Calculated properties

| formula | space group | system | method | remark | isotropic ²⁷Al hyperfine coupling a [MHz] | axial ²⁷Al hyperfine coupling b (A∥ = a + 2b) [MHz] |
|---|---|---|---|---|---|---|
| wurtzite AlN | No. 186 | complex formed by a H interstitial defect and a missing Al atom (H_{i}–v_{Al}), charge +1, spin 3/2, about Cs symmetry, nucleus: Al with 4 N at 1.87 to 1.89 Å, 1.89 Å from the atom with the most spin | HSE06 hybrid DFT | a state with opposed spins is lower; the ground state is unsure; the isotropic part lacks core polarization | -9.56 | 0.38 |
| corundum (Al2O3) | - | complex formed by N at the O position and C at the O position (N_{O}–C_{O}), charge 0, spin 1/2, about C1 symmetry, nucleus: Al with 5 O at 1.85 to 2.06 Å, 2.38 Å from the atom with the most spin | DD-PBE0 on HSE06 geometries | the isotropic part lacks core polarization | 36.9 | 7.44 |